{"formula": "Ba2LuBiO6", "sg": "R-3", "case": "neutral O vacancy", "xc": "r²SCAN", "energy to create a vacancy of the most electronegative constituent [eV]": 2.99, "vacancy-induced change in total magnetic moment [μB]": 0.00}
{"formula": "4H-BaMnO3", "sg": "P63/mmc", "case": "neutral O vacancy", "xc": "r²SCAN", "energy to create a vacancy of the most electronegative constituent [eV]": 2.53, "vacancy-induced change in total magnetic moment [μB]": 0.00}